Within HSEsol, CaZn2O3 [Immm] is found to have a minimum optical phonon frequency ω_min at the Γ point (imaginary modes negative) of -116.4 1/cm. Within PET-OMat-S (machine-learned potential), Y2Pt6Al [C2/m] is found to have a minimum optical phonon frequency ω_min at the Γ point (imaginary modes negative) of 52.27 1/cm. Mn4Fe3Ni [P-4m2] was studied in SevenNet-l3i5 (machine-learned potential), where its minimum optical phonon frequency ω_min at the Γ point (imaginary modes negative) equals 142.0 1/cm. Within MACE-MPA-0 (machine-learned potential), MoWO5 [C2/c] is found to have a minimum optical phonon frequency ω_min at the Γ point (imaginary modes negative) of -134.2 1/cm. BaYCu2Ge2 [P-3m1] was studied in PET-OMat-S (machine-learned potential), where its minimum optical phonon frequency ω_min at the Γ point (imaginary modes negative) equals 65.11 1/cm. Ni2AgAl4 [R-3m] was studied in PBEsol, where its minimum optical phonon frequency ω_min at the Γ point (imaginary modes negative) equals 98.31 1/cm. Within PBEsol, dolomite CaMgC2O6 [R-3] (+1.6% uniaxial strain along [11-20], other dimensions held) is found to have a minimum optical phonon frequency ω_min at the Γ point (imaginary modes negative) of 148.2 1/cm, an average ε∞ of 2.809 and a directionally averaged long-wavelength refractive index of 1.676. Experimentally, unstrained CaMgC2O6 (dolomite, R-3) has a refractive index of 1.6 (powder, at 589 nm, average over orientations). Within MACE-MPA-0 (machine-learned potential), Al3AuO6 [P-1] is found to have a minimum optical phonon frequency ω_min at the Γ point (imaginary modes negative) of 101.5 1/cm. Within SevenNet-l3i5 (machine-learned potential), NbZrTi2O8 [P422] is found to have a minimum optical phonon frequency ω_min at the Γ point (imaginary modes negative) of -68.44 1/cm. Cr2Fe [Fmmm] was studied in MEAM (force field), where its minimum optical phonon frequency ω_min at the Γ point (imaginary modes negative) equals 112.3 1/cm. Ni6Cu2SnPb11 [Pm] was studied in MACE-MPA-0 (machine-learned potential), where its minimum optical phonon frequency ω_min at the Γ point (imaginary modes negative) equals 35.62 1/cm. HgTiPt6 [P4/mmm] was studied in PET-OMat-S (machine-learned potential), where its minimum optical phonon frequency ω_min at the Γ point (imaginary modes negative) equals 58.27 1/cm. Within SevenNet-0 (machine-learned potential), Cu4ZrS4 [I-42m] is found to have a minimum optical phonon frequency ω_min at the Γ point (imaginary modes negative) of 54.76 1/cm. Within PBEsol, GaSeTe [P1] is found to have a minimum optical phonon frequency ω_min at the Γ point (imaginary modes negative) of 45.48 1/cm. Within MACE-MPA-0 (machine-learned potential), MgZn3Hg2S6 [P1] is found to have a minimum optical phonon frequency ω_min at the Γ point (imaginary modes negative) of 37.30 1/cm. Sn2Se3 (tin sesquiselenide) [C2/c] was studied in PET-OMat-S (machine-learned potential), where its minimum optical phonon frequency ω_min at the Γ point (imaginary modes negative) equals 33.07 1/cm.